Computed values

According to r²SCAN, a C atom occupying a N lattice site (3-fold site) in MgSiN2 (space group No. 160) (1 in 14) has a net spin magnetic moment per cell of 1 μB and a maximum local spin moment of 0.118 μB.
According to GGA-PBEsol, a neutral Mg vacancy defect (site 1 of 2) in Mg3ZnO4 (space group No. 12) (32-atom cell) has a net spin magnetic moment per cell of 1.99 μB and a maximum local spin moment of 0.195 μB.
At the LAK level, a Sn atom occupying an Al lattice site (site 1 of 3) in GaAl3O6 (space group No. 146) (1 in 12) shows a net spin magnetic moment per cell of 1 μB and a maximum local spin moment of 0.347 μB.
According to GGA-PBE, an O atom occupying a P lattice site (next to 1 B) in Al3B2P2As3 (space group No. 160) (1 in 6) (remark: doubtful) has a net spin magnetic moment per cell of 0.248 μB and a maximum local spin moment of 0.010 μB.
At the rVV10 level, a Sn atom occupying a Ga lattice site in calcite-type GaBO3 (1 in 8) shows a net spin magnetic moment per cell of 0.924 μB and a maximum local spin moment of 0.365 μB.
According to RPBE, a neutral Sb-on-Cd antisite in a sheet of Cd2SbPS6 (30-atom cell) (remark: doubtful) has a net spin magnetic moment per cell of 0.462 μB and a maximum local spin moment of 0.025 μB.
According to r²SCAN, a neutral Te vacancy (next to 3 Cd and 1 Mn) in CdMnTe2 (space group Cm) (32-atom cell) has a net spin magnetic moment per cell of 0.000 μB and a maximum local spin moment of 4.342 μB.
According to GGA-PBEsol, a neutral N vacancy (site 1 of 8) in Sn3GeSi2N8 (space group Pm) (28-atom cell) (remark: doubtful) has a net spin magnetic moment per cell of 0.332 μB and a maximum local spin moment of 0.048 μB.
At the GGA-PBE level, a neutral P-on-Ga antisite (site 1 of 3) in InGaP2 (space group P3m1) (36-atom cell) (remark: doubtful) shows a net spin magnetic moment per cell of 0.209 μB and a maximum local spin moment of 0.026 μB.
According to r²SCAN, a neutral Li vacancy defect in Li2SiO3 (space group No. 36) (48-atom cell) has a net spin magnetic moment per cell of 1 μB and a maximum local spin moment of 0.179 μB.
According to DFT-LDA, a neutral Se-on-Ga antisite (next to 1 Al, 2 S and 1 Se) in a sheet of AlGa5Se3S3 (36-atom cell) has a net spin magnetic moment per cell of 0.960 μB and a maximum local spin moment of 0.207 μB.
At the DFT-LDA level, a C atom occupying a N lattice site in willemite-II Si3N4 (space group No. 220) (12.5% C) (remark: doubtful) shows a net spin magnetic moment per cell of 0.200 μB and a maximum local spin moment of 0.153 μB.